BaSiGe (space group P213) | sX-LDA (remark: doubtful: it includes the strain energy of another functional's geometry) | energy of mixing from BaSi2 and BaGe2 in the P4332 structure: 12.08 meV/atom